| Crystal | Symmetry | Case | Method | Remark | Result |
|---|---|---|---|---|---|
| nickel germanate (Ni₂GeO₄) | Fd3̄m | Rh substitutional on Ni, sublattice concentration 1/8 | AM05 | - | net spin moment of the cell 13 μB; largest spin moment on one atom 1.512 μB |
| Sc2Zr3Ni2 | C2/m | (110) surface, 9.3 Å film | r2SCAN | - | density of states within about 0.2 eV of the Fermi level 1.141 states/eV per atom |
| ordered Zr₀.₅Ti₀.₅Pd | - | (110) thin film, about 13 Å thick, orientation given in the ordered crystal's axes, with nickel in place of the outermost palladium | vdW-DF-cx | - | work function 3.08 eV |
| NaYSSe | R3m | (11-20) surface, 6.0 Å film | HISS | - | calculated band gap 2.85 eV |
| CdHg3Se4 | I-42m | - | r2SCAN | - | shear modulus (Hill average) 13.67 GPa; Young's modulus (Hill average) 37.62 GPa; elastic constant C11 60.02 GPa; elastic constant C12 45.49 GPa; elastic constant C13 45.55 GPa; elastic constant C33 60.10 GPa |
| VPd2NiGe2 | P21/m | (001) surface, 7.2 Å film | PBEsol+SOC | - | net moment 0.29 μB per atom |
| SrNiSn₂Ge | I4mm | neutral Ge-site vacancy, 25 atoms per supercell | PBEsol+DMFT | - | largest lasting moment of a d shell in the paramagnet 0.033 μB; largest instantaneous moment of a d shell 0.942 μB |
| V5Al2C3 | R-3m | neutral C interstitial, 40-atom cell | LDA | - | density of states within about 0.4 eV of the Fermi level 0.546 states/eV per atom |
| Sc₅PtIn₄ | P4/mmm | (101) surface plane, t_film = 9.6 Å | HSE06 | - | density of states within about 0.2 eV of the Fermi level 0.523 states/eV per atom |
| Rb₂MnCu₂Te₄ | C2/m | - | PBEsol | - | net moment 0.39 μB per atom |
| BaFeP | P4/nmm | (100) surface plane, t_film = 17.1 Å | PBEsol | - | density of states within about 0.2 eV of the Fermi level 0.906 states/eV per atom |
| ordered Sr₀.₇₅Ca₀.₂₅F₂ | I4/mmm | Ag substitutional on Ca, sublattice concentration 1/4 | r2SCAN | - | net spin moment of the cell 1 μB; largest spin moment on one atom 0.582 μB |
| Au6In | P4/mmm | - | r2SCAN | doubtful: the k-mesh, or the interpolation on it, may be too coarse | density of states within about 0.4 eV of the Fermi level 0.314 states/eV per atom |
| CdZn₂Te₃ | Cmc2₁ | - | HSEsol | - | calculated band gap 1.83 eV |
| InAlSe3 | Cmc21 | - | DD-r²SCANH | - | calculated widest gap near the Fermi level 2.392 eV; calculated gap between filled and empty levels 2.392 eV |
| Ba₂CaAl₂P₄ | C2/m | Sr substitutional on Ba, 25% Sr-doped | DD-r²SCANH | - | calculated widest gap near the Fermi level 1.306 eV; calculated gap between filled and empty levels 1.306 eV |
| ordered Ta₀.₂Nb₀.₈Ru | P4/m | - | PBEsol | without LO-TO splitting | top optical phonon 237 cm⁻¹ |
| InSiTe3 | P-31m | Rh substituting for Te, 1 in 18 | MGGAC | - | net spin moment of the cell 0.994 μB; largest spin moment on one atom 0.682 μB |
| PdIn | C2/m | neutral In-site vacancy (next to 6 Pd), supercell of 30 atoms, under indium-rich conditions | HSE06 | doubtful: it includes the strain energy of another functional's geometry | defect formation energy 1.65 eV |
| Nb₂VS₆ | P3̄1m | - | PBEsol | - | density of states within about 0.4 eV of the Fermi level 0.640 states/eV per atom |
| RuRh | P3̄m1 | - | HISS | - | calculated band gap 0.00 eV |
| YNpSb₂ | P4/mmm | (110) surface plane, t_film = 6.1 Å | LDA | doubtful: it includes the strain energy of another functional's geometry | surface energy 0.80 J/m² |
| barium disilicide (BaSi₂) | P6/mmm | Cs substitutional on Ba, 12.5% Cs-doped | HSE12 | - | density of states within about 0.4 eV of the Fermi level 0.385 states/eV per atom |
| Nb₂Co₃Ag | Ama2 | neutral antisite Ag on the Co sublattice (site 1 of 3), 36 atoms per supercell | HSE06 | - | density of states within about 0.4 eV of the Fermi level 0.657 states/eV per atom |